DFT results

LaPd2Al2 (space group P4/nmm), r2SCAN structure
functional: GGA-PBEsol
specific Sharvin conductance, (001) plane: 0.297 ×10¹⁵ S/m²
specific Sharvin conductance, (100) plane: 0.702 ×10¹⁵ S/m²
specific Sharvin conductance, (110) plane: 0.673 ×10¹⁵ S/m²
specific Sharvin conductance, (101) plane: 0.660 ×10¹⁵ S/m²
specific Sharvin conductance, (111) plane: 0.651 ×10¹⁵ S/m²